Computed values

orthorhombic AlNOZn (Pca2₁); r2SCANh; theoretical smallest direct gap 3.53 eV; crystallographic density D_x 4.64 g/cm3; ΔE vs. competing phases 7 meV atom⁻¹